Simulation summary

[PBEsol at r2SCAN's lattice] ZnO, N incorporated on the O sublattice complexed with Li incorporated on the Zn sublattice, q = -1, C3v: average N–Zn bond length over 3 bonds to the defect N = 1.904 Å, average Li–O bond length over 3 bonds to the defect Li = 1.934 Å